First-principles data

Crystal & Method & Remark & Work of separation [J/m²] \\
\hline
hexagonal Hf (0001) deposited on hexagonal MoSe$_2$ (0001) & r2SCAN+rVV10 & this method failed a lab check: work of separation & 2.26 \\